Calculated properties

Task: estimate the SevenNet-0 (machine-learned potential) result for Pb3Sn2S3Se2 (R3m) (at 2 GPa) (remark: without LO-TO splitting).
Answer: highest zone-center phonon 224 cm-1

Q: What does PBEsol give for hexagonal diamond Sn (-0.5% biaxial strain in the (0001) plane) (remark: without LO-TO splitting)?
A: The highest zone-center phonon is 192 cm-1.
In the lab, unstrained Sn (β-Sn, I41/amd) shows a highest zone-centre phonon of 132.5 cm⁻¹ (Γ5 mode, neutron scattering).

Task: estimate the LDA result for Hf3ZrO8 (P-43m) (remark: without LO-TO splitting).
Answer: highest zone-center phonon 726 cm-1

Q: What does PBEsol give for WMoIrRh (Pmmm) (remark: without LO-TO splitting)?
A: The highest zone-center phonon is 213 cm-1.

Q: What does r2SCAN+D3(BJ) give for Au2N2C2SO (Pm) (+3% biaxial strain in the (001) plane) (remark: without LO-TO splitting)?
A: The highest zone-center phonon is 2256 cm-1.

Task: estimate the PBEsol result for InMnP (P4/nmm) (remark: without LO-TO splitting).
Answer: highest zone-center phonon 362 cm-1

Q: What does r²SCAN give for Na2Sc2S3Te (C2) (on the lattice of Na2Al2S3Te) (remark: without LO-TO splitting)?
A: The highest zone-center phonon is 396 cm-1.

Q: What does SevenNet-l3i5 (machine-learned potential) give for Sr2GaSn (Amm2) (remark: without LO-TO splitting)?
A: The highest zone-center phonon is 126 cm-1.